First-principles data

crystal, system, method, TS energy vs. gas-phase reactant [eV]
reaction AlH3(N(CH3)3)* → AlH2(N(CH3)3)* + H* on Mo(110) precovered with 2.9 (CH3)3CN per nm², surface cell area 1.75 nm², RPBE//rev-vdW-DF2, -0.50